Calculated properties

Al(CH3)2Cl adsorbed on Al/Ir-terminated IrAl(110) precovered with 7.8 Cl per nm², 1.02 nm² cell / rev-vdW-DF2 (remark: the surface itself rearranges; the layer rearranges into a higher form than its reference, and a lower one may exist; an adsorbed state may be short-lived; it may split as it lands) / net Bader charge on the adsorbate: -0.09 e / work function change on adsorption: 0.16 eV / highest harmonic wavenumber of the adsorbate: 3055 cm-1
beta-gallium sesquioxide [C2/m, No. 12], Li on the Ga site next to an O monovacancy, Ga site with 4 O neighbours at a mean 1.84 Å and O site with 3 Ga neighbours at a mean 1.91 Å, magnetic moment 2 μ_B at q = +2 and 1 μ_B at q = +1 / r2SCAN (remark: one charge would lose its carrier to a band; the host also self-traps holes; from an extrapolated curve; such barriers missed their lab check, and real ones can be far lower) / classical capture barrier from the configuration-coordinate curves (hole capture at charge +1): 0.24 eV / Marcus capture barrier (hole capture at charge +1): 0.22 eV
Pca2₁ Hf₀.₂₅Zr₀.₇₅O₂ with 3.12% Mg on cation sites, compensated by vacancies on 1.56% of O sites, stress-free, one Zr₂₄Hf₇MgO₆₃ SQS, most favourable unconstrained ferroelectric reversal path identified in a cell of 32 f.u. / HSE06 on r²SCAN+rVV10 geometries / theoretical band gap (at the transition state): 5.6 eV
ZrSiO4 [I41/amd], vacancy of O next to a vacancy of Si, charge -1, spin 1/2, about C1 symmetry, nucleus: O with 1 Si at 1.62 Å and 2 Zr at 2.27 to 2.28 Å, 2.23 Å from the atom with the most spin / r²SCAN on HSE06 geometries (remark: this charge is never the stable one; in a test radical the isotropic part was over 25% off the all-electron value) / isotropic ¹⁷O hyperfine coupling a: -77.7 MHz / axial ¹⁷O hyperfine coupling b (A∥ = a + 2b): -14.8 MHz
amorphous In-Ga-Zn oxide (In:Ga:Zn = 10:1:1), O atom (bonded to 3 In; to 4 In without the defect; 3.69 Å from the defect) at an O vacancy (charge +2; the missing O was bonded to 3 In and 1 Zn; nearest metals In at 2.0 Å, Zn at 2.2 Å, In at 2.2 Å, In at 2.9 Å and Zn at 3.1 Å) / LAK on r²SCAN geometries (remark: such values missed their lab check; a learned potential made the glass; includes a lasting rearrangement of the glass) / quadrupole coupling C_Q of ¹⁷O: 3.69 MHz
m-hafnium(IV) oxide, In on the Hf site next to Lu on the Hf site, spin magnetic moments of 1 and 0 μB in charge states -1 and -2, respectively, metastable in charge state -2 / DD-r²SCAN + one-dimensional multiphonon theory with HSE06 coupling (remark: one charge is never the lowest (negative U); the pair isn't bound at some charges; the host also self-traps holes; from an extrapolated curve; near or past the s-wave limit, so it only shows fast capture; such values missed their lab check badly, and real capture can be far faster) / direct multiphonon capture cross-section at 300 K (hole capture at charge -2): 2.1e-12 cm²
α-aluminum(III) oxide [R3̄c, No. 167], W at an interstitial site, spin-polarized, total moment 0 μB at charge state +4 and 1 μB at charge state +3 / DD-r²SCAN (remark: the same atoms are lower as another defect; a lower electronic state was found; one charge is never the lowest (negative U); the spin is unsure; it has rearranged away from the named sites; such values missed their lab check) / emission width at 0 K (electron capture at charge +4): 0.61 eV / emission width at 0 K (hole capture at charge +3): 0.64 eV
a single Rh adatom on Rh(111) with Sb in a quarter of its top layer / transition-state theory on RPBE with PBEsol's prefactor (remark: not checked against measurements; the added element's arrangement is assumed) / rate per path of hopping in the easiest direction (25 °C): 3.8e+09 s⁻¹ / rate per path of hopping in the easiest direction (100 °C): 1.3e+10 s⁻¹ / rate per path of hopping in the easiest direction (250 °C): 5.4e+10 s⁻¹
SiH₂I₂(ads) → SiHI₂(ads) + H(ads) on Mo₃Si(110) (Si termination, I precoverage 5.9 nm⁻²), slab area 1.35 × 10⁻¹⁴ cm² per cell / rev-vdW-DF2 (remark: the layer rearranges into a higher form than its reference, and a lower one may exist) / Si-H distance in the transition state (breaking bond): 2.81 Å / magnitude of the transition state's imaginary frequency (rigid slab): 247 cm-1 / net Bader charge on the adsorbate in the transition state: -0.74 e / zero-point correction to the forward barrier: -0.06 eV
amorphous InGaZn₄O₇ with an amorphous Al₂O₃ overlayer, O atom (bonded to 3 Al at 1.77 to 1.92 Å; 5.0 Å into the amorphous Al2O3 from the interface) in a stack / PBEsol ΔSCF on HSE06 geometries (remark: atoms' shifts narrowly missed their lab check; one small model of the interface) / core-level O 1s binding-energy shift (relative to the mean line inside the amorphous Al2O3): -0.34 eV / initial-state part of the O 1s shift (relative to the mean line inside the amorphous Al2O3): -0.37 eV / final-state (screening) part of the O 1s shift (relative to the mean line inside the amorphous Al2O3): 0.03 eV
borosilicate glass (Si₃₀B₈O₇₂ model, Si:B = 15:4), one HF molecule / PBE0-D3(BJ) on r²SCAN+rVV10 geometries (remark: not checked against measurements; the glass is a bond-switching model; in some cells one of the path's saddles is unconfirmed, so the barrier may be too low) / barrier to permeation (highest point of the easiest path through the glass, relative to the free gas, median over 5 cells): 0.12 eV / barrier to diffusion (highest point of the easiest path through the glass, relative to the lowest site, median over 5 cells): 0.58 eV
4H-carborundum [P6₃mc, No. 186], Be on the Si site next to S on the C site, ground-state configuration in each charge state / HSE06 (remark: not checked against measurements) / relaxation volume (charge 0): 6.6 Å³ / slope of the formation energy with tensile biaxial strain in the (001) plane (charge 0): -171 meV/% / slope of the formation energy with tensile strain under uniaxial stress along [100] (charge 0, minimum over orientations): -73 meV/% / slope of the formation energy with tensile strain under uniaxial stress along [100] (charge 0, maximum over orientations): -65 meV/%
Cl:Si₀.₅Ge₀.₅(100)-(2×1) with both atoms of every dimer singly Cl-terminated, C atom (bonded to 3 H and N; C-N 1.49 Å; one of 2 alike) of intact adsorbed Hf(NMe2)4, areal coverage of 0.82 per square nanometer / HSE06 ΔSCF on r²SCAN+rVV10 geometries (remark: its lab check passed, but had no case like this; one random arrangement of the alloy; at best metastable, as a reacted form is lower) / core-level C 1s binding energy (from the vacuum level of the adsorbate-free surface, calibrated to one measured line): 291.12 eV
a bilayer of ZrSSe (Se-Zr-S from the bottom) on GaSe sliding from AbbA BaC to AbbA CbA stacking, sites lettered from the bottom, anions in capitals, strained to a common lattice / LDA (remark: not checked against measurements; the LDA lacks long-range dispersion) / interlayer binding energy (in AbbA CbA stacking): 12.26 meV/Å²
hydroxylated α-cristobalite SiO₂(101) (single silanols, 4.9 OH/nm²), band of the rock of CH2 bonded to two C (mixed with the rock of CH3 bonded to C; one mode per cell) at the reacting site before the step O-Ru(EtCp)* + N2H4 → O-Ru(NHNH2)* + EtCpH (earlier: Ru(EtCp)(dmpd) binds at O-H and loses dmpd as Hdmpd; dmpd = 2,4-dimethylpentadienyl), computational cell 1.6 nm² in area / r²SCAN+rVV10 / share of the named motion in the band: 48 %
chd adsorbed on Mo(110) precovered with 10.7 CO per nm², 1.12 nm² cell, chd: 1,3-cyclohexadiene / RPBE//rev-vdW-DF2 (remark: the same calculation in rev-vdW-DF2 missed its lab check on clean surfaces) / adsorption energy (negative if bound): 0.07 eV
single Co adatom on the Cu(100) surface alloy with 25 at.% Ga in the outermost layer / r²SCAN+rVV10 (remark: not checked against measurements; the added element's arrangement is assumed) / hopping diffusion barrier in the easiest direction: 0.646 eV / barrier for exchange with a surface atom: 0.640 eV
Ir/Au(111) (single adatom, 3% biaxial tensile strain) / transition-state theory on RPBE with r²SCAN+rVV10's prefactor (remark: not checked against measurements; the adatom is metastable, as it's lower once it enters or rearranges the surface; functionals disagree on its spin; the prefactor is assumed, and may be tenfold off; only a scale, as the barrier is under 3 kT) / rate per path of exchange with a surface atom (25 °C): 2.9e+12 s⁻¹ / rate per path of exchange with a surface atom (100 °C): 2.9e+12 s⁻¹ / rate per path of exchange with a surface atom (250 °C): 2.9e+12 s⁻¹ / rate per path of exchange with a surface atom (400 °C): 2.9e+12 s⁻¹
(001)Ge/Al₂O₃ structure, Ge atom (bonded to 1 F at 1.77 Å, 1 O at 1.89 Å and 2 Ge at 2.45 to 2.54 Å; bonded to the added F; 0.1 Å into the amorphous Al2O3 from the interface) at a Ge dangling bond (backed by three Ge) with added F (charge 0; 0.4 Å into the amorphous Al2O3 from the interface) in a stack / HSE06 ΔSCF (remark: atoms' shifts narrowly missed their lab check; one small model of the interface; the defect has rebonded away from its first site) / core-level Ge 2p binding-energy shift (relative to the same atom without the defect): 0.82 eV
hydroxylated (0001) slab of hexagonal La₂O₃ (OH coverage: 10.0 nm⁻²), C atom (bonded to O and 2 C) of intact adsorbed hexafluoroacetylacetone (enol), areal coverage of 0.83 per square nanometer / r²SCAN on r²SCAN+rVV10 geometries (remark: one of several forms of this termination; the surface is metastable, as it has a lower form; a bond of the surface opens) / Bader charge of C (ground state): 0.65 e
SiH₃Cl* → SiH₃* + Cl* step on Si-terminated NbSi₂(101̄2) at a CH₃ precoverage of 7.8 nm⁻², slab area 1.53 × 10⁻¹⁴ cm² per cell / r²SCAN+rVV10//rev-vdW-DF2 (remark: not checked against measurements; the surface itself rearranges; the layer rearranges into a higher form than its reference, and a lower one may exist; may include a further rebuilding of the surface) / reaction energy (each species adsorbed separately): -0.36 eV
Si2ON2 [Cmc21], Mo on Si's site / r2SCAN (remark: the spin is unsure) / unpaired electrons (charge -4): 2
amorphous ternary oxide containing indium and zinc in a mole ratio of 2 to 1, Zn atom (bonded to 4 O; 2.87 Å from the defect) at interstitial H (charge -1; as a hydroxyl; nearest metals Zn at 2.4 Å, In at 2.5 Å, Zn at 2.8 Å, Zn at 2.8 Å and Zn at 2.9 Å) / HSE06 on r²SCAN geometries (remark: such values missed their lab check; a learned potential made the glass; it may ionize in a larger cell; metals trap two of the electrons, and in HSE06 such forms are almost never as stable as charge +1; includes a lasting rearrangement of the glass) / quadrupole coupling C_Q of ⁶⁷Zn: 11.5 MHz
the gas-phase ligand exchange Ta(N(CH3)2)5 + SiH2Cl2 → TaH(N(CH3)2)4 + SiHCl2N(CH3)2 / r²SCAN-D4//ωB97X-D3(BJ) (remark: not checked against measurements) / transition-state enthalpy at 298 K (relative to the separated reactants, singlet path, step 1 of 2): 11.4 kJ/mol
gaseous Ir(OAc)2, name: bis(acetato)iridium / G0W0@ωB97X-D3(BJ)//ωB97X-D3(BJ) (remark: not checked against measurements) / binding energy of occupied level 13 (counted from the highest, with levels of like energy grouped): 13.4 eV / binding energy of occupied level 14 (counted from the highest, with levels of like energy grouped): 14.4 eV / binding energy of occupied level 15 (counted from the highest, with levels of like energy grouped): 14.9 eV / binding energy of occupied level 16 (counted from the highest, with levels of like energy grouped): 16.4 eV / binding energy of occupied level 17 (counted from the highest, with levels of like energy grouped): 16.5 eV / binding energy of occupied level 18 (counted from the highest, with levels of like energy grouped): 16.9 eV
In-Ga-Zn oxide (amorphous, 1:1:4 metal atomic ratio), O atom (neighbours Ga at 1.86 Å (which has 4 O), Zn at 1.93 Å (4 O), In at 2.13 Å (3 O); 2.64 Å from the defect) at an O vacancy (charge 0; the missing O was bonded to 1 In and 2 Zn; nearest metals Zn at 1.6 Å, Zn at 1.7 Å, In at 1.8 Å, Zn at 2.8 Å and In at 3.0 Å) / r²SCAN with half a core hole (remark: such values missed their lab check; a learned potential made the glass) / shift of the onset of the O K-edge absorption (relative to the same atom without the defect): -0.19 eV / shift of the centroid of the O K-edge absorption (relative to the same atom without the defect): -0.11 eV
dissociation of adsorbed CHCHCHCHCHO into adsorbed CHCHCHCHCO and H on Pt(111) / rev-vdW-DF2 (remark: this method missed its lab check) / activation barrier from the adsorbed reactant: 0.44 eV
Hf-doped InGaZnO₄ (R3m, 4% of Zn sites, 4.9×10²⁰ cm⁻³), gallium and zinc occupying different crystal layers, neutral dopant superlattice, r2SCAN cell parameters of the undoped host, SOC excluded / TASK on r²SCAN geometries (remark: not checked against measurements) / number of free electrons per dopant: 2
Ta [Im-3m], randomly placed Br atoms on Ta sites, 6.0 per 100 lattice sites / PBEsol / typical distance from Br to the nearest Br: 3.77 Å / typical distance from Br to the nearest Ta: 2.64 Å / typical distance from Ta to the nearest Ta: 2.78 Å
In-Ga-Zn oxide (amorphous, 4:1:1 metal atomic ratio), O atom (bonded to 1 In, 2 Ga and 1 Zn; 3.05 Å from the defect) at an O vacancy with one H 3.5 Å away (charge -1; as H on metal; the missing O was bonded to 2 In and 1 Ga; the metals nearest to the vacant site are In at 1.7 Å, In at 1.8 Å, In at 2.1 Å, In at 3.0 Å and In at 3.6 Å) / LAK on r²SCAN geometries (remark: such values missed their lab check; a learned potential made the glass; it may ionize in a larger cell; metals trap two of the electrons, and in HSE06 such forms are almost never as stable as charge +1) / quadrupole coupling C_Q of ¹⁷O: 4.14 MHz
amorphous ternary oxide containing indium and gallium in a mole ratio of 1 to 1, O atom (bonded to 2 In and 2 Ga at 1.82 to 2.20 Å), quenched sample no. 8, free of defects / HSE06 on r²SCAN geometries (remark: such values missed their lab check; a learned potential made the glass) / quadrupole coupling C_Q of ¹⁷O: -2.20 MHz
SiO₂ film on (11̄00)-oriented 4H-SiC, C vacancy (charge +2; 5.6 Å into the 4H-SiC from the interface; nearest its centre are Si at 1.9 Å, Si at 2.0 Å and Si at 2.0 Å) in a stack / PBEsol on HSE06 geometries (remark: atoms' shifts narrowly missed their lab check; one small model of the interface) / initial-state Si 2p binding-energy shift caused by the defect (one atom 3.6 Å from the defect's centre): 0.71 eV